Simulation summary

clean AlN(10-10) surface, surface Al atom (bonded to 3 N, and to N of the adsorbate; level with the adsorbate-free surface's top heavy atom; one of 3 alike) beside the adsorbed product of the step Hf(NMe2)4 → Hf(NMe2)3* + NMe2*, surface concentration Γ = 1.08 nm⁻² by HSE06 ΔSCF on r2SCAN+rVV10 geometries (remark: its lab check passed, but had no case like this; its calibration, in a metal, may not carry over; the product may have lower forms) -> EB(Al 2p3/2) (adsorbate-free surface E_vac = 0, calibrated to one experimental line) 77.86 eV
alpha-quartz SiO2 in P3221, C on Si's site next to N on O's site, charge 0, spin 1/2, about C1 symmetry, nucleus: Si with 4 O at 1.61 to 1.64 Å, 3.62 Å from the atom with the most spin by HSE06 (remark: the isotropic part lacks core polarization) -> ²⁹Si principal hyperfine coupling constant (smallest in magnitude) -1.79 MHz, middle principal silicon-29 HFC value by magnitude -2.10 MHz, ²⁹Si HF tensor principal value Aii (largest in magnitude) -4.11 MHz
gas-phase dissociative ionization e⁻ + Mo(MeCp)(CO)2 → Mo(CO)2⁺ + MeCp + 2 e⁻ by ωB97M-V//ωB97X-D3(BJ) (remark: not checked against measurements) -> 0 K thermochemical threshold energy 11.07 eV
alpha-AlF₃ (01-12), 5-fold coordinated site, reaction Al* + F* + CH3SH(g) → Al(SCH3)* + HF(g) at a top Al atom (originally bonded to 5 F), lateral cell area of 1.92 nm² by r2SCAN+rVV10 (remark: not checked against measurements) -> reaction energy of ligand uptake 0.73 eV